DFT results

When L12 Rh3Ti is calculated with r2SCAN, for the best-conducting or the mean polarisation (remark: above a zero of ε1 at 0.76 eV that is too damped to count), the energy of the first plasmon for the polarisation of highest conductivity or averaged over polarisations is 9.70 eV.
We ran at 0 K, r2SCAN+rVV10 on chalcopyrite BeSnAs2 [I-42d] and found that its largest component of the clamped Pockels tensor is 1.37 pm/V, its maximum n³r (clamped) is 54.7 pm/V and its best-direction ratio of clamped n³r to the dielectric constant along the field is 4.19 pm/V.